ωB97M-V//r²SCAN+rVV10 run on AlMe3 adsorbed on hydroxylated β-Ga2O3(010), with 5.8 terminal OH and 5.8 bridging OH per nm², associative (non-dissociative) adsorption at 0.73 nm⁻² (remark: not checked against measurements; counts from the monomer, though the vapour can be largely dimers; at best metastable, as a reacted form is lower in r2SCAN+rVV10) finished: adsorption energy, defined as E(adsorbate/surface) − E(surface) − E(free adsorbate) = -1.53 eV